Computed values

* Re at the Σ19 (116)[1-10] symmetric tilt grain boundary in bcc Mo, A = 0.61 nm² per solute: DFT-r2SCAN (remark: this method missed its lab check) ΔE_seg for the most stable segregation site, bulk Mo substitutional reference (negative = attractive) -0.51 eV